| Crystal | System | Method | Remark | Share of sites whose stable charge is 0 [%] | Share of sites whose stable charge is +2 [%] |
|---|---|---|---|---|---|
| V_O in a-In-Al-O (In:Al = 2:1) | 10 sampled sites that can trap electrons, Fermi level at the conduction band minimum | HSE06 (relaxed in HSE06) | a learned potential made the glass; not checked against measurements | 50 | 50 |